Within PBEsol on HSE06 geometries, the C_Al-V_O complex in α-Al2O3 (charge 0, spin 1/2, about C1 symmetry, nucleus: Al with 5 O at 1.85 to 2.00 Å and 1 C at 2.23 Å, 2.23 Å from the atom with the most spin) (remark: this charge is never the stable one; the sign means little, as η is near 1) is found to have a quadrupole coupling eQVzz/h of ²⁷Al of -3.90 MHz.